compound & symmetry & method & remark & result \\
\hline
Al4Co & No. 139 & LDA & - & N(E) within ~0.2 eV of EF 0.423 states/eV per atom \\
RhPtCu4 & P4/mmm & PBEsol & without LO-TO splitting & highest phonon wavenumber at q = 0 (without LO–TO splitting) 258 cm^-1 \\